DFT results

Compound	Space group	System	Method	Remark	Result
m-ZrO$_{2}$	-	$\mathrm{Mg_{Zr}}$ center, -1 charge state, S = 1/2, symmetry close to C1	DFT-HSE06	this charge is never the stable one	net spin on all the Mg atoms 0.00 electrons; net spin on all the O atoms 1.03 electrons; net spin on all the Zr atoms -0.03 electrons
alpha-quartz SiO2	P3221	Mg on Si's site next to N on O's site, charge 0, spin 1/2, about C1 symmetry	r2SCAN on HSE06 geometries	-	net spin on all the Mg atoms 0.00 electrons; net spin on all the N atoms 0.71 electrons; net spin on all the O atoms 0.27 electrons; net spin on all the Si atoms 0.02 electrons
MgO	Fm-3m	P on O's site, charge +1, spin 1, about D3d symmetry	DFT-HSE06	-	net spin on all the Mg atoms 0.25 electrons; net spin on all the O atoms 0.58 electrons; net spin on all the P atoms 1.17 electrons
beta-Si$_{3}$N$_{4}$	P6$_{3}$/m	$\mathrm{Mg_{Si}}$-$\mathrm{V_{N}}$, net charge 0, electron spin 1/2, host N site with 3 bonds to Si averaging 1.73 Å, symmetry close to Cs	r2SCAN on HSE06 geometries	this charge is never the stable one	net spin on all the Mg atoms 0.11 electrons; net spin on all the N atoms 0.35 electrons; net spin on all the Si atoms 0.54 electrons